First-principles data

transition-state theory on rev-vdW-DF2//r2SCAN+rVV10 gives the reaction Ru(chd)(CO)2* + H2 → RuH(CO)2(chd·H)* (and then RuC8H10O2 leaves to the gas) on methylated amorphous SiO2 (a model of SiOCH), with 2.8 Si-CH3 and 1.4 OH per nm², carrying the product of Ru(chd)(CO)3 → Ru(chd)(CO)2* + CO (cell footprint 1.45 nm², gas pressure set to 10 Pa) (remark: not checked against measurements; an upper limit; one patch of a glass that a learned potential made; the slab may have a lower form) a log10 of the net rate per site in s⁻¹ at 150 °C, ignoring competing reactions of -1.0, a log10 of the net rate per site in s⁻¹ at 250 °C, ignoring competing reactions of -0.3, a log10 of the net rate per site in s⁻¹ at 350 °C, ignoring competing reactions of 0.1 and a log10 of the net rate per site in s⁻¹ at 450 °C, ignoring competing reactions of 0.5.